Computed values

When Mg3Ni2Pd intermetallic (P4/mmm, #123) is calculated with r²SCAN, the computed energy band gap is 0.00 eV.
When baddeleyite-type ScOF is calculated with GW (G0W0@r2SCAN), the computed energy band gap is 7.45 eV.